Simulation summary

When tetragonal Pt2CoZr (100) (I4/mmm) (7.8 Å thick layer) is calculated with DFT-PBEsol, the calculated energy gap is 0.00 eV. When monoclinic HgPb2Sn2Se5 (Cm) is calculated with DFT-PBEsol (remark: doubtful: the cells may differ in a second way, such as a distortion that only some of them made, so their differences needn't come from the stated change), the calculated energy gap is 0.00 eV.